* Ir(111)-(2×2)-O (θ = 1/4, fcc sites), surface O atom (bonded to Ir, and to C of the adsorbate; 0.8 Å above the adsorbate-free surface's top heavy atom) beside reacted CH2 (split into CH (on Ir and O) and H (on Ir)), 0.98 nm⁻² coverage: r2SCAN+rVV10 (remark: other products may be lower) bond length O-Ir 2.17 Å, bond length O-C (to the adsorbate) 1.25 Å